Crystal, Space group, System, Theory, Remark, Result
"a-InGaZnO4 (low density, 5.53 g/cc)", -, "In atom (with a share of the trapped electrons; neighbours O at 2.13, 2.19, 2.20 and 2.31 Å; nearest metal Zn at 2.52 Å; 3.7 Å from the defect) at an O vacancy holding one H (charge -1; as H on metal; the missing O was bonded to 1 In, 2 Ga and 1 Zn; nearest metals Ga at 1.8 Å, In at 2.5 Å, Ga at 2.5 Å, Zn at 2.7 Å and Zn at 2.9 Å)", DFT-r2SCAN, "such values missed their lab check, which had only other elements; a learned potential made the glass; it may ionize in a larger cell; metals trap two of the electrons, and in HSE06 such forms are almost never as stable as charge +1; includes a lasting rearrangement of the glass", quadrupole coupling C_Q of ¹¹⁵In -295 MHz; field-gradient asymmetry η 0.18
α-quartz silica, P3221, "Li_i, charge 0, spin 1/2, about C1 symmetry, nucleus: O with 2 Si at 1.60 to 1.65 Å, 1.65 Å from the atom with the most spin", DFT-HSE06, this charge is never the stable one; its structure isn't quite that of the measured centre, isotropic ¹⁷O hyperfine coupling a -70.7 MHz; axial ¹⁷O hyperfine coupling b (A∥ = a + 2b) -3.30 MHz; quadrupole coupling eQVzz/h of ¹⁷O -5.86 MHz; field-gradient asymmetry η 0.12; net spin on the atom (in its Voronoi cell) 0.033 electrons; net s spin on the atom (in its PAW sphere) 0.007 electrons